Computed values

Formula; Symmetry; System; Method; Remark; Result; experimental value
SnSi2Ge3; Imm2; (010) surface, 12.1 Å film, hydrogen-capped; PBE; -; E_vac − E_CBM 3.6 eV; -
SrIn2; Cmcm; Ca-on-Sr substitution, 1 in every 8 substituted; PBE; -; mean density of states in a window of roughly ±0.4 eV centred on E_F 0.195 states/eV per atom; -
AlRhTa2O8; Imm2; -; PBEsol; doubtful; harmonic average of the effective mass of holes over crystal directions 1.497 m0; -
Mg2ZnO3; P-3m1; -; SevenNet-0 (machine-learned potential); -; mean atomic volume 10 Å³/atom; -
CdMnSSe; R3m; (11-20)-oriented surface, 3.8 Å thick layer; LDA; not the ground state; E_vac − E_CBM 4.4 eV; -
Mg3Lu; Pm-3m; -; PET-OMat-S (machine-learned potential); -; mean atomic volume 24 Å³/atom; -
SrAg4AsSb; R3m; Si-on-As substitution, 1 in every 4 substituted; PBEsol; -; mean density of states in a window of roughly ±0.4 eV centred on E_F 0.197 states/eV per atom; -
antimony (Sb); C2/m; substitutional Ge atom, biaxial ε_∥ = +0.75% on (11-20), 6.25% Ge; PBEsol; -; "lattice constant a 7.527 angstrom; length of lattice vector b 4.230 angstrom; lattice constant c 4.474 angstrom; average nearest-neighbor distance at the 6-coordinate dopant site 3.017 angstrom; lattice volume change on a per-atom basis -1.945 %"; -
W2MoGeSi5; Cm; neutral Ge-on-Si antisite (next to 1 Mo, 5 Si and 4 W), 27-atom cell, from the pure elements; r²SCAN; -; formation enthalpy 0.7 eV; -
bcc molybdenum; -; -; LDA; -; "mean density of states in a window of roughly ±0.2 eV centred on E_F 0.628 states/eV per atom; average electron speed at the Fermi level 8.052 10⁵ m/s"; -
monoclinic chromium(III) chloride; -; nanosheet, layer count 1; rev-vdW-DF2; -; valence band maximum below the vacuum level 6.8 eV; -
ordered K0.25Na0.75; Fm-3m; -; PBE; -; "ρ_calc 1.009 g cm⁻³; mean nearest-neighbour (NN) spacing 3.866 angstrom; lattice constant a 8.928 angstrom; average distance from Na to its 8 nearest neighbors 3.866 angstrom; average distance from K to its 8 nearest neighbors 3.866 angstrom"; -
Ga2AsP; Cm; (010) surface, 5.9 Å film; PBEsol; -; valence band maximum below the vacuum level 5.5 eV; -
Pt3In2; P63/mmc; -; PBEsol; -; mean atomic volume 18 Å³/atom; -
ReSTe; I-4m2; neutral Re interstitial, 24 atoms per supercell, pure elements as reference; PBEsol; -; formation enthalpy 4.3 eV; -
rock-salt ZrN; Fm-3m; neutral Zr vacancy, 54-atom cell, N-rich; optB88-vdW; doubtful: it includes the strain energy of another functional's geometry; formation enthalpy -1.5 eV; -
Sb4Se3Te3; Pm; neutral Te vacancy (site 1 of 6), 40-atom cell, from the pure elements; SevenNet-l3i5+D3(BJ) (machine-learned potential); -; formation enthalpy 1.3 eV; -
ordered CdAs1.5P0.5; C2; -; PBEsol; -; mean atomic volume 24 Å³/atom; -
MgHg2Zn3O6; C2; (100)-oriented surface, 15.2 Å thick layer; PBEsol; -; "mean nearest-neighbour (NN) spacing 1.979 angstrom; height difference between the highest and lowest nuclei in the film 13.57 angstrom; minimum interatomic distance 1.864 angstrom"; -
ordered In0.5Ga0.5S0.25Se0.75; P3m1; P-on-S substitution, 1 in every 4 substituted; PBE+D3; doubtful; "total spin magnetic moment of the cell 0.197 Bohr magnetons; maximum local spin moment 0.030 Bohr magnetons"; -
ordered CdS0.5Se0.5; P-4m2; neutral S on the Se site, +3% biaxial (001) strain, 32-atom supercell, elemental reference states; PBE; doubtful: it includes the strain energy of another functional's geometry; formation enthalpy -0.2 eV; -
ordered W0.5Mo0.5S2; R3m; neutral S-site vacancy (site 2 of 4), 24 atoms per supercell, pure elements as reference; PBE+D3(BJ); -; formation enthalpy 3.3 eV; -
ordered Mg0.5Zn0.5Br2; P2/m; -; PET-MAD-S 1.6+D3(BJ) (machine-learned potential); -; softest optical mode frequency at q = 0 (negative if unstable) 70.57 cm-1; -
GeSi5; Pmma; As-on-Si substitution (site 2 of 5), 1 in every 40 substituted; PET-OMat-S (machine-learned potential); -; substitution energy E_sub 0.3 eV; -
Mg6AlB3S12; Pm; -; PBE; -; formation energy -1.0 eV atom⁻¹; -
FeNiB2; Pmn21; -; PBEsol; doubtful: it includes the strain energy of another functional's geometry; formation energy -0.4 eV atom⁻¹; -
TiMoPt2Ni2; Cm; (010) surface, 5.5 Å film; LDA; doubtful: it includes the strain energy of another functional's geometry; specific surface energy 2.9 J/m2; -
lead selenite (PbSeO3); P21/m; (001)-oriented surface, 19.2 Å thick layer; HSE06@PBE; doubtful: the cells may differ in a second way, such as a distortion that only some of them made, so their differences needn't come from the stated change; theoretical bandgap 4.3 eV; bulk PbSeO3 (P21/m): band gap 3.17 eV
cubic boron antimonide; -; (110)-oriented surface, 5.5 Å thick layer; r²SCAN+D3(BJ); -; specific surface energy 1.5 J/m2; -
manganese(II) oxide (MnO); R-3m; neutral O-site vacancy, 28-atom host supercell; HSE06; -; "theoretical largest gap near E_F 2.440 eV; theoretical energy of the lowest unoccupied state relative to the highest occupied state 2.440 eV; total spin magnetic moment of the cell 0.000 Bohr magnetons; maximum local spin moment 4.522 Bohr magnetons"; undoped MnO (manganosite, Fm-3m): band gap 3.6 eV
LiBiTi2O6; R3; -; PBEsol; -; "lattice constant a 5.361 angstrom; lattice constant c 13.59 angstrom; ρ_calc 6.002 g cm⁻³; mean nearest-neighbour (NN) spacing 1.935 angstrom; average distance from Ti to its 3 nearest neighbors 1.858 angstrom"; -
PdNiSi2; Pmn21; (010)-oriented surface, 16.1 Å thick layer; PBEsol; -; mean density of states in a window of roughly ±0.2 eV centred on E_F 0.402 states/eV per atom; -